DFT results

crystal & space group & theory & energy relative to the P42/mnm structure [meV/atom] \\
\hline
MgS & P6$_3$mc & PBEsol & -22.70 \\
BeO & P6$_3$/m & LDA & 65.85 \\